formula  space group  case  method  result
Sc$_{5}$RuPd$_{4}$  P4/mmm  -  GGA-PBEsol  single-crystal elastic constant C33 188.6 GPa; single-crystal elastic constant C44 51.53 GPa; ν (Hill average) 0.330; polycrystalline P-wave velocity 5.201 km s⁻¹; v$_{t}$ (polycrystal) 2.622 km s⁻¹; θ$_{D}$ from the mean sound velocity 339.9 K
Pt$_{2}$Ni$_{3}$Sn$_{4}$  P3m1  (11$\bar{2}$0) surface plane, t$_{film}$ = 4.2 Å  PET-OMat-S (machine-learned potential)  surface formation energy 0.9 J/m²